Within DFT-HSE06, As₂CMg (I-42d) is found to have a calculated VBM–CBM gap of 0.40 eV.
Within r2SCAN0, CaF₃K (R-3c) is found to have a calculated VBM–CBM gap of 10.09 eV. As measured, CaF3K (Pnma) has a band gap of 10.86 eV.